| compound | symmetry | case | method | result |
|---|---|---|---|---|
| HfMnN2 | P3m1 | - | r²SCAN | density ρ 8.86 g/cm3; E_compound − E_competing phases 1 meV atom⁻¹; atomisation energy per atom 6.13 eV per atom |
| AuCu4Pd5Ni2 | P-3m1 | - | r²SCAN | density ρ 11.37 g/cm3; E_compound − E_competing phases 35 meV atom⁻¹; atomisation energy per atom 4.13 eV per atom; DOS(E_F) 0.42 per eV per atom |
| Sc3B4C | Cm | - | r²SCAN | heat of formation -0.80 eV per atom |
| Al3Sn2F17 | P-1 | - | r²SCAN | net magnetization 0.00 μB per atom |
| Ta3FeO6F6 | P-1 | - | r2SCAN+U+rVV10 | heat of formation -3.12 eV per atom |
| VInNdN3 | Imm2 | - | r²SCAN | density ρ 6.89 g/cm3; E_compound − E_competing phases 117 meV atom⁻¹; DOS(E_F) 0.20 per eV per atom |
| MgGeBi2 | R-3m | - | r2SCAN+rVV10 | cell volume per atom 26.9 Å3/atom |
| Fe2(S2)(SO4)2·22H2O | P-1 | - | r2SCAN+rVV10 | cell volume per atom 8.7 Å3/atom |
| Co2Fe3Y | P6/mmm | (0001) facet | r²SCAN | surface energy σ 2.15 J/m^2 |
| SrReO3 | Cmc21 | - | r²SCAN | net magnetization 0.60 μB per atom |
| Hg2Cs2S3 | Amm2 | - | r²SCAN | bulk modulus B_0 11 GPa |
| Cu3Pd4V | Im-3m | double counting: fixed, bands: r2scan, kelvin: 600 | r2SCAN+DMFT at 600 K with a fixed double counting | DMFT magnetic-ion character of the band-edge states (lesser of the two edge values, 0 if there is no gap or a broad band defines it) 0.00 % |